DFT results

compound & symmetry & case & theory & result \\
\hline
Cu3Au-type Cu$_{3}$Pt & - & +2.4% biaxial strain in the (001) plane, other dimensions held & DFT (LDA) & DOS near E$_{F}$ (about ±0.2 eV) 0.494 states/eV per atom; ⟨v$_{F}$⟩ 5.477 10⁵ m/s \\
PtLaMgGe$_{2}$ & I$\bar{4}$m2, tetragonal & - & PBEsol+SOC & DOS near E$_{F}$ (about ±0.2 eV) 0.250 states/eV per atom \\
SnIrTe$_{4}$ & C2/m, monoclinic & - & r2SCAN+SOC & DOS near E$_{F}$ (about ±0.2 eV) 0.394 states/eV per atom \\
Al$_{3}$Cu$_{2}$Sc & P6/mmm, hexagonal & - & r2SCAN-L & DOS near E$_{F}$ (about ±0.2 eV) 0.279 states/eV per atom \\